Computed values

bare silicon (100) with p(2×2) dimer buckling, one impact of a neutral 25 eV Cl atom, 0 K slab, normal-incidence trajectory whose line lies 1.79 Å from one Si at the top and 0.84 Å from another Si 1.4 Å under the top, taken at the projectile's force maximum / r²SCAN (remark: not checked against measurements; one trajectory, not a mean) / potential energy referenced to the undisturbed surface and a distant projectile: 5.35 eV